{"formula": "Fe4Ge3", "sg": "P-3m1", "xc": "DFT (r2SCAN)", "remark": "the magnetic order is undecided", "max. atomic moment [μ_B]": 2.45, "magnetization [T]": 0.00, "absolute spin polarisation at the Fermi level [%]": 0.00, "energy by which FM order is favored over the best competing order [meV per magnetic atom]": -13}
{"formula": "Al2CS", "sg": "P-3m1", "xc": "derived from diffusion Monte Carlo on cohesion (with LDA's fixed nodes) and from the RPA on formation and cohesion (on r²SCAN's orbitals)", "RPA underestimate of E_coh [eV atom⁻¹]": 0.28}
{"formula": "MgCr(CO3)2", "sg": "P21/c", "xc": "r²SCAN+U+rVV10", "theoretical band gap Eg [eV]": 1.70}
{"formula": "ordered InSb0.5As0.5", "sg": "P-4m2", "xc": "r²SCAN+rVV10", "bulk modulus B [GPa]": 52}
{"formula": "ordered KHg0.5Zn0.5H2", "sg": "I-42m", "xc": "hybrid DFT (HSE06)", "theoretical band gap Eg [eV]": 3.79}
{"formula": "Li4Hg2O3(101)", "sg": "P4/mmm", "xc": "DFT (r2SCAN)", "surface energy per unit area [J/m²]": 0.37}
{"formula": "Co3Rh4Pt", "sg": "R-3m", "xc": "DFT (r2SCAN)", "net magnetization [μ_B/atom]": 1.12}
{"formula": "MgNi3P2", "sg": "Pmc21", "xc": "a learned potential, on a structure that the potential relaxed and DFT didn't", "volume of the MLFF-optimized structure without DFT optimization [Å³ per atom]": 12.19, "MLIP formation energy (MLIP-relaxed structure, no DFT relaxation) [eV atom⁻¹]": -0.535, "machine-learned force field energy above the hull of competing phases (MLFF-optimised geometry, not optimised by DFT) [meV per atom]": 79}
{"formula": "Ba2CuHgO4", "sg": "P4/mmm", "xc": "DFT (r2SCAN)", "average volume per atom [Å³ per atom]": 18.2}
{"formula": "ordered CoIn0.5Al0.5O3", "sg": "C2/m", "xc": "r²SCAN+U", "ΔHf [eV atom⁻¹]": -1.88}
{"formula": "InSi6", "sg": "Cmmm", "xc": "DFT (r2SCAN)", "net magnetization [μ_B/atom]": 0.00}
{"formula": "Rb3SmSb2", "sg": "Ia-3", "xc": "r²SCAN+rVV10", "ΔHf [eV atom⁻¹]": -0.75}